DFT results

(1 1 0) HfNiGe surface in F-43m, film thickness 8.2 Å | vdW-DF3-opt2 (remark: doubtful: it includes the strain energy of another functional's geometry) | surface energy 2.42 J/m²
BeTl2SiTe4 in I-42m | HISS+SOC | electron effective mass 0.40 electron masses
KPF6 in R-3, O substituting for F, 16.7% O | DFT-r2SCAN | lattice constant a 7.183 Å | lattice constant c 7.096 Å | mean distance from the doped site to its nearest neighbour 1.657 Å | change in volume per atom 1.807 %
(1 1 0) La5NS4 surface in I4/mmm, film thickness 8.6 Å | DFT-PBEsol | density of states within about 0.2 eV of the Fermi level 0.359 states/eV per atom
VPd3 in Pm-3m, (111) surface, 4.4 Å film | DFT (LDA) (remark: doubtful: it includes the strain energy of another functional's geometry) | surface energy 2.11 J/m²
Mg3Cd5Te8 in Pm, As substituting for Te (site 4 of 8), 1 in 16 | PET-OMat-S (machine-learned potential) | substitution energy 1.20 eV
(1 0 0) CsTiSeS2 surface in P-1, film thickness 5.4 Å | DFT-r2SCAN | electron affinity 3.60 eV
(0 1 0) Zr4Ta2C5 surface in C2/m, film thickness 9.7 Å | DFT-r2SCAN | surface energy 3.95 J/m²
IrRhPd in P-3m1 | r2SCAN+SOC | density of states within about 0.2 eV of the Fermi level 1.243 states/eV per atom
ZrNb2N3 in R32, neutral interstitial C atom, 48 atoms/cell | DFT-HSE06 | density of states within about 0.4 eV of the Fermi level 0.257 states/eV per atom
NiS2, (100) film, about 9 Å thick | DFT-HSE06 | work function 5.31 eV
Rb2Cd5As4 in Cmcm, neutral Cd vacancy (site 1 of 3), 44-atom cell | DFT-r2SCAN | mean outward shift of the defect site's first shell of neighbours 0.121 Å | largest shift of a host atom 0.214 Å